DFT-r2SCAN gives Nb10Sn7 (P-31m) an absorption cross section per unit volume of a small sphere in water from 400 to 700 nm of 14 μm²/μm³ and an absorption cross section per unit volume of a small sphere in water from 700 to 1350 nm of 5.2 μm²/μm³.
DFT-r2SCAN predicts that La₂Pd₂In (Cmmm) has an absorption cross section per unit volume of a small sphere in water from 400 to 700 nm of 19 μm²/μm³ and an absorption cross section per unit volume of a small sphere in water from 700 to 1350 nm of 6.5 μm²/μm³.
DFT-r2SCAN predicts that Ca₃Ag₃Sb₂As (P-62m) has an absorption cross section per unit volume of a small sphere in water from 400 to 700 nm of 8.3 μm²/μm³ and an absorption cross section per unit volume of a small sphere in water from 700 to 1350 nm of 2.1 μm²/μm³.
DFT-r2SCAN gives Ca₂Au₂Zn₃ (C2/m) an absorption cross section per unit volume of a small sphere in water from 400 to 700 nm of 23 μm²/μm³ and an absorption cross section per unit volume of a small sphere in water from 700 to 1350 nm of 3.7 μm²/μm³.